Calculated properties

strontium- and zirconium-codoped wurtzite AlN, with 8.33% and 8.33% of cation sites occupied, respectively, fully relaxed, single Al40Sr4Zr4N48 SQS by r²SCAN → open-circuit LA velocity along c, vL^D 9.19 km s⁻¹
wurtzite AlN with Ca on 8.33% of the cation sites and Zr on 8.33% of the cation sites, (0001) film at 0% biaxial strain, one quasi-random Al40Ca4Zr4N48 cell by LDA (remark: not checked against measurements) → open-circuit LA velocity along c, vL^D 9.30 km s⁻¹
wurtzite GaN with 8.33% Gd on the cation sublattice, (0001) thin film under -2% biaxial strain, one quasirandom Ga44Gd4N48 supercell by r²SCAN+rVV10 (remark: not checked against measurements) → open-circuit LA velocity along c, vL^D 7.57 km s⁻¹
wurtzite GaN with Lu on 16.7% of the cation sites, (0001) film at +2% biaxial strain, one quasi-random Ga40Lu8N48 cell by PBEsol (remark: not checked against measurements) → open-circuit LA velocity along c, vL^D 6.31 km s⁻¹
wurtzite AlN with Li on 16.7% of the cation sites and P on 16.7% of the cation sites, stress-free, one quasi-random Al32Li8P8N48 cell by HSE06 → open-circuit LA velocity along c, vL^D 9.48 km s⁻¹
wz-AlN with Sc on 25% of all cation sites, added plane by plane to adjacent (0001) layers, variable-cell relaxation to zero stress, Al36Sc12N48 supercell by PBEsol → open-circuit LA velocity along c, vL^D 9.60 km s⁻¹
wurtzite GaN doped with O (6.25% of anion sites), charge-compensated by cation vacancies (2.08% of cation sites), variable-cell relaxation to zero stress, Ga47N45O3 supercell by r²SCAN (remark: not checked against measurements) → open-circuit LA velocity along c, vL^D 7.97 km s⁻¹
wz-AlN with Hf and compensating vacancies on 6.25% and 2.08% of the cation lattice sites, respectively, (0001) thin film under +3% biaxial strain, one quasirandom Al44Hf3N48 supercell by LDA (remark: not checked against measurements) → open-circuit LA velocity along c, vL^D 8.65 km s⁻¹
wurtzite ZnO with 33.3% Mg on the cation sublattice, fully relaxed, single Zn32Mg16O48 SQS by r²SCAN+rVV10 (remark: not checked against measurements) → open-circuit LA velocity along c, vL^D 6.86 km s⁻¹
wurtzite AlN with 25% Er on the cation sublattice, fully relaxed, single Al36Er12N48 SQS by HSE06 → open-circuit LA velocity along c, vL^D 7.48 km s⁻¹
wurtzite GaN with 8.33% La on the cation sublattice, (0001) thin film under 0% biaxial strain, one quasirandom Ga44La4N48 supercell by r²SCAN (remark: not checked against measurements) → open-circuit LA velocity along c, vL^D 7.42 km s⁻¹
wurtzite Ga0.75Sc0.25N with 50% Al on the cation sublattice, fully relaxed, single Al24Sc12Ga12N48 SQS by LDA (remark: not checked against measurements) → open-circuit LA velocity along c, vL^D 8.33 km s⁻¹
wurtzite GaN with Hf on 12.5% of the cation sites and compensating vacancies on 4.17% of the cation sites, stress-free, one quasi-random Ga40Hf6N48 cell by LDA (remark: not checked against measurements) → open-circuit LA velocity along c, vL^D 6.66 km s⁻¹
zinc- and titanium-codoped wurtzite AlN, with 16.7% and 16.7% of cation sites occupied, respectively, fully relaxed, single Al32Zn8Ti8N48 SQS by LDA → open-circuit LA velocity along c, vL^D 8.90 km s⁻¹
wurtzite Al0.75Sc0.25N with compensating vacancies on 2.08% of the cation sites and compensating vacancies on 2.08% of the N sites, stress-free, one quasi-random Al35Sc12N47 cell by PBEsol → open-circuit LA velocity along c, vL^D 8.53 km s⁻¹
wurtzite polymorph of Zn0.67Mg0.33O missing 2.08% of its lattice oxygen with the resulting vacancies uncompensated, fully relaxed, single Zn32Mg16O47 SQS by r²SCAN (remark: not checked against measurements) → open-circuit LA velocity along c, vL^D 6.69 km s⁻¹
wurtzite Al0.67Sc0.33N with Zn on 12.5% of the cation sites and compensating vacancies on 4.17% of the N sites, stress-free, one quasi-random Al26Sc16Zn6N46 cell by PBEsol → open-circuit LA velocity along c, vL^D 7.63 km s⁻¹
wurtzite AlN with Ga on 8.33% of the cation sites and Lu on 8.33% of the cation sites, stress-free, one quasi-random Al40Ga4Lu4N48 cell by HSE06 → open-circuit LA velocity along c, vL^D 9.16 km s⁻¹
wurtzite AlN with 16.7% Yb on the cation sublattice, fully relaxed, single Al40Yb8N48 SQS by r²SCAN+rVV10 → open-circuit LA velocity along c, vL^D 8.23 km s⁻¹
wurtzite AlN with 16.7% Nd on the cation sublattice, fully relaxed, single Al40Nd8N48 SQS by r²SCAN+rVV10 → open-circuit LA velocity along c, vL^D 8.72 km s⁻¹
calcium- and tantalum-codoped wurtzite AlN, with 4.17% and 2.08% of cation sites occupied, respectively, fully relaxed, single Al45Ca2TaN48 SQS by HSE06 → open-circuit LA velocity along c, vL^D 10.26 km s⁻¹
wurtzite GaN with Sr on 4.17% of the cation sites and Si on 4.17% of the cation sites, stress-free, one quasi-random Ga44Sr2Si2N48 cell by r²SCAN+rVV10 (remark: not checked against measurements) → open-circuit LA velocity along c, vL^D 7.96 km s⁻¹
wurtzite ZnO with 25% Be on the cation sublattice, (0001) thin film under +3% biaxial strain, one quasirandom Zn36Be12O48 supercell by r²SCAN (remark: not checked against measurements) → open-circuit LA velocity along c, vL^D 6.63 km s⁻¹
zinc- and molybdenum-codoped wurtzite GaN, with 12.5% and 4.17% of cation sites occupied, respectively, fully relaxed, single Ga40Zn6Mo2N48 SQS by PBEsol (remark: not checked against measurements; the gap is narrow, which makes responses unsure) → open-circuit LA velocity along c, vL^D 7.42 km s⁻¹
magnesium- and silicon-codoped wurtzite AlN, with 16.7% and 16.7% of cation sites occupied, respectively, (0001) thin film under -2% biaxial strain, one quasirandom Al32Mg8Si8N48 supercell by r²SCAN+rVV10 (remark: not checked against measurements) → open-circuit LA velocity along c, vL^D 11.20 km s⁻¹
wurtzite GaN with 33.3% Lu on the cation sublattice, fully relaxed, single Ga32Lu16N48 SQS by r²SCAN+rVV10 (remark: not checked against measurements) → open-circuit LA velocity along c, vL^D 5.73 km s⁻¹
wurtzite Al0.83Sc0.17N with 2.08% La on the cation sublattice, fully relaxed, single Al39Sc8LaN48 SQS by HSE06 → open-circuit LA velocity along c, vL^D 9.58 km s⁻¹
boron- and gadolinium-codoped wurtzite AlN, with 8.33% and 8.33% of cation sites occupied, respectively, fully relaxed, single Al40B4Gd4N48 SQS by HSE06 → open-circuit LA velocity along c, vL^D 9.48 km s⁻¹
wurtzite ZnO with 8.33% Ca on the cation sublattice, (0001) thin film under -2% biaxial strain, one quasirandom Zn44Ca4O48 supercell by r²SCAN (remark: not checked against measurements) → open-circuit LA velocity along c, vL^D 6.64 km s⁻¹
calcium- and silicon-codoped wurtzite AlN, with 16.7% and 16.7% of cation sites occupied, respectively, (0001) thin film under -3% biaxial strain, one quasirandom Al32Ca8Si8N48 supercell by LDA (remark: not checked against measurements) → open-circuit LA velocity along c, vL^D 10.18 km s⁻¹
wurtzite ZnO with Mg on 50% of the cation sites, (0001) film at +3% biaxial strain, one quasi-random Zn24Mg24O48 cell by r²SCAN (remark: not checked against measurements) → open-circuit LA velocity along c, vL^D 6.20 km s⁻¹
scandium-doped wurtzite AlN, 41.7% of cation sites, column-ordered along the c direction, variable-cell relaxation to zero stress, Al28Sc20N48 supercell by r²SCAN → open-circuit LA velocity along c, vL^D 8.57 km s⁻¹